Calculated properties

Q: What does binary-encounter-Bethe (BEB) theory on Hartree-Fock orbitals with an ωB97M-V threshold give for gaseous BCl2(Me-amd) (name: dichloro(N,N'-dimethylacetamidinato)borane) (remark: not checked against measurements)?
A: The electron collisional ionisation rate coefficient in a Maxwellian plasma with kT_e = 2 eV is 4.9e-16 m³/s, the electron collisional ionisation rate coefficient in a Maxwellian plasma with kT_e = 3 eV is 3.9e-15 m³/s, the electron collisional ionisation rate coefficient in a Maxwellian plasma with kT_e = 5 eV is 2.6e-14 m³/s and the electron collisional ionisation rate coefficient in a Maxwellian plasma with kT_e = 10 eV is 1.4e-13 m³/s.

Q: What does binary-encounter-Bethe (BEB) theory on Hartree-Fock orbitals with an ωB97M-V threshold give for gaseous PH2(OMe) (name: methoxyphosphine) (remark: not checked against measurements)?
A: The electron collisional ionisation rate coefficient in a Maxwellian plasma with kT_e = 2 eV is 1.9e-16 m³/s, the electron collisional ionisation rate coefficient in a Maxwellian plasma with kT_e = 3 eV is 1.5e-15 m³/s, the electron collisional ionisation rate coefficient in a Maxwellian plasma with kT_e = 5 eV is 1e-14 m³/s and the electron collisional ionisation rate coefficient in a Maxwellian plasma with kT_e = 10 eV is 5.4e-14 m³/s.

Task: estimate the binary-encounter-Bethe (BEB) theory on Hartree-Fock orbitals with an ωB97M-V threshold result for gaseous Ge(OEt)4 (name: tetraethoxygermane) (remark: not checked against measurements).
Answer: electron collisional ionisation rate coefficient in a Maxwellian plasma with kT_e = 2 eV 4.1e-16 m³/s, electron collisional ionisation rate coefficient in a Maxwellian plasma with kT_e = 3 eV 3.9e-15 m³/s, electron collisional ionisation rate coefficient in a Maxwellian plasma with kT_e = 5 eV 3e-14 m³/s and electron collisional ionisation rate coefficient in a Maxwellian plasma with kT_e = 10 eV 1.8e-13 m³/s

Task: estimate the binary-encounter-Bethe (BEB) theory on Hartree-Fock orbitals with an ωB97M-V threshold result for gaseous WHCl5 (name: pentachlorohydridotungsten) (remark: not checked against measurements; Hartree-Fock's electronic state may differ from DFT's).
Answer: electron collisional ionisation rate coefficient in a Maxwellian plasma with kT_e = 2 eV 2.5e-16 m³/s, electron collisional ionisation rate coefficient in a Maxwellian plasma with kT_e = 3 eV 2.7e-15 m³/s, electron collisional ionisation rate coefficient in a Maxwellian plasma with kT_e = 5 eV 2.1e-14 m³/s and electron collisional ionisation rate coefficient in a Maxwellian plasma with kT_e = 10 eV 1.2e-13 m³/s

Task: estimate the binary-encounter-Bethe (BEB) theory on Hartree-Fock orbitals with an ωB97M-V threshold result for gaseous Mo(NMe2)4 (name: tetrakis(dimethylamido)molybdenum) (remark: not checked against measurements; its ionization threshold is unsure; Hartree-Fock's electronic state may differ from DFT's).
Answer: electron collisional ionisation rate coefficient in a Maxwellian plasma with kT_e = 2 eV 2.7e-15 m³/s, electron collisional ionisation rate coefficient in a Maxwellian plasma with kT_e = 3 eV 1.3e-14 m³/s, electron collisional ionisation rate coefficient in a Maxwellian plasma with kT_e = 5 eV 5.9e-14 m³/s and electron collisional ionisation rate coefficient in a Maxwellian plasma with kT_e = 10 eV 2.7e-13 m³/s

Q: What does binary-encounter-Bethe (BEB) theory on Hartree-Fock orbitals with an ωB97M-V threshold give for gaseous RhOF2 (name: difluorooxorhodium) (remark: not checked against measurements; Hartree-Fock's electronic state may differ from DFT's)?
A: The electron collisional ionisation rate coefficient in a Maxwellian plasma with kT_e = 2 eV is 3.3e-17 m³/s, the electron collisional ionisation rate coefficient in a Maxwellian plasma with kT_e = 3 eV is 4.1e-16 m³/s, the electron collisional ionisation rate coefficient in a Maxwellian plasma with kT_e = 5 eV is 4.1e-15 m³/s and the electron collisional ionisation rate coefficient in a Maxwellian plasma with kT_e = 10 eV is 3.1e-14 m³/s.

Task: estimate the binary-encounter-Bethe (BEB) theory on Hartree-Fock orbitals with an ωB97M-V threshold result for gaseous TiCl3(acac) (name: (acetylacetonato)trichlorotitanium) (remark: not checked against measurements; Hartree-Fock's electronic state may differ from DFT's).
Answer: electron collisional ionisation rate coefficient in a Maxwellian plasma with kT_e = 2 eV 3.9e-16 m³/s, electron collisional ionisation rate coefficient in a Maxwellian plasma with kT_e = 3 eV 3.7e-15 m³/s, electron collisional ionisation rate coefficient in a Maxwellian plasma with kT_e = 5 eV 2.7e-14 m³/s and electron collisional ionisation rate coefficient in a Maxwellian plasma with kT_e = 10 eV 1.6e-13 m³/s

Q: What does binary-encounter-Bethe (BEB) theory on Hartree-Fock orbitals with an ωB97M-V threshold give for gaseous OsF3 (name: osmium trifluoride) (remark: not checked against measurements; Hartree-Fock's electronic state may differ from DFT's)?
A: The electron collisional ionisation rate coefficient in a Maxwellian plasma with kT_e = 2 eV is 5e-17 m³/s, the electron collisional ionisation rate coefficient in a Maxwellian plasma with kT_e = 3 eV is 5.2e-16 m³/s, the electron collisional ionisation rate coefficient in a Maxwellian plasma with kT_e = 5 eV is 4.6e-15 m³/s and the electron collisional ionisation rate coefficient in a Maxwellian plasma with kT_e = 10 eV is 3.2e-14 m³/s.